Computed values

RS-DDH predicts that tetragonal Rb2TaSCl5 in #107 has a calculated smallest valence-to-conduction band gap at the same k-point of 4.848 eV.